| Crystal | Symmetry | System | Theory | Result |
|---|---|---|---|---|
| MnGe2 | P4/mmm | no spin | TM | density of states within about 0.4 eV of the Fermi level 0.796 states/eV per atom |
| PdGe2 | Cmce | +4.5% uniaxial strain along [001], other dimensions held | r²SCAN | density of states within about 0.4 eV of the Fermi level 0.360 states/eV per atom; energy relative to the unstrained cell 18.41 meV/atom; uniaxial stress, positive in tension 7.022 GPa |